Computed values

## tetragonal PdMoZrHf (P4mm)
SevenNet-0 (machine-learned potential) results
remark: doubtful: it relaxed to a cell whose proportions differ from the given one's by over 8%
bulk elastic modulus: 165 GPa

## orthorhombic NbTa2AsSb2 (Amm2)
TM results
N(E) within ~0.2 eV of EF: 0.189 states/eV per atom

## monoclinic AlWO4 (C2/m)
HSE results
computed Eg^dir: 2.395 eV

## monoclinic strontium metatantalate (SrTa2O6) (C2/m), [100], [010] shear strain component = +1.2%
r²SCAN results
average nearest-neighbor distance ⟨dNN⟩: 1.945 Å
smallest first-neighbour distance of tantalum: 1.818 Å
maximum first-shell bond length around tantalum: 2.222 Å

## tetragonal IrCuAl4 (I422)
GGA-PBEsol results
bulk elastic modulus: 138 GPa

## Ti6SeO5 (P-62m), +2% biaxial strain in the (10-10) plane, other dimensions held
CHGNet 0.3.0 (machine-learned potential) results
remark: without LO-TO splitting
maximum zone-center phonon frequency (no LO-TO splitting): 368 1/cm

## WNbRuCu (P2/m)
r2SCAN+rVV10 results
atomic volume: 14.6 A^3/atom

## rhombohedral TlCsO2 (R-3m), -1.5% biaxial strain parallel to (0001)
DFT-LDA results
static dielectric constant κ: 15.5

## Pb4CGe3 (P-4m2), +3% biaxial strain in the (001) plane
DFT-LDA results
N(E) within ~0.2 eV of EF: 0.269 states/eV per atom

## 2H-YCuO2 (P63/mmc), +1% biaxial strain in the (0001) plane, other dimensions held
MACE-MPA-0 (machine-learned potential) results
E_strained − E_unstrained: 2.398 meV per atom
average in-plane stress (σxx + σyy)/2 (tensile > 0): 2.390 GPa

## cubic Ti4BN3 (Pm-3m)
OFR2 results
N(E) within ~0.2 eV of EF: 0.357 states/eV per atom

## rhombohedral ZrTeHBr (R3m), cell parameters taken from ZrTeHI
DD-RSH-CAM results
computed Eg^dir: 2.567 eV

## orthorhombic AlCoRu (Cmcm), +0.8% biaxial strain parallel to (001)
PET-OMat-S (machine-learned potential) results
softest optical mode frequency at q = 0 (negative if unstable): 24.88 1/cm

## trigonal Zn2SrF6 (P-31m)
HSE results
computed energy band gap: 7.13 eV

## tetragonal ordered HgS0.25Se0.5Te0.25 (P-4m2)
PET-OMat-S (machine-learned potential) results
softest optical mode frequency at q = 0 (negative if unstable): 17.09 1/cm

## SrBe2P2 (P-3m1)
PET-OMat-S (machine-learned potential) results
remark: without LO-TO splitting
maximum zone-center phonon frequency (no LO-TO splitting): 508 1/cm